DFT results

| formula | symmetry | theory | result |
|---|---|---|---|
| Zr2Ni2Cu | Immm, #71 | DFT-r2SCAN | bare Drude plasma energy 4.06 eV; minimum unscreened plasma energy over polarizations 3.12 eV; lowest bulk plasmon energy 14.96 eV; plasmonic FOM (−Re ε/Im ε) at 633 nm 0.13; solar absorptivity of the opaque material 39 %; visible light transmission (VLT) through a 10 nm film 21 % |
| BaMgPt2Sn | I-4m2 | DFT-r2SCAN | bare Drude plasma energy 4.72 eV; minimum unscreened plasma energy over polarizations 3.86 eV; lowest bulk plasmon energy 11.36 eV; plasmonic FOM (−Re ε/Im ε) at 633 nm 0.56; solar absorptivity of the opaque material 40 %; visible light transmission (VLT) through a 10 nm film 44 % |
| Ti4Ir3Zn | Fmmm | DFT-r2SCAN | bare Drude plasma energy 3.65 eV; minimum unscreened plasma energy over polarizations 3.28 eV; lowest bulk plasmon energy 13.79 eV; solar absorptivity of the opaque material 42 %; visible light transmission (VLT) through a 10 nm film 21 %; spectral extent of optical hyperbolicity 0.00 eV |
| SrMnAs2 | P4/nmm, #129 | DFT-r2SCAN | bare Drude plasma energy 3.41 eV; minimum unscreened plasma energy over polarizations 0.13 eV; lowest bulk plasmon energy 14.50 eV; solar absorptivity of the opaque material 51 %; visible light transmission (VLT) through a 10 nm film 52 %; spectral extent of optical hyperbolicity 1.40 eV |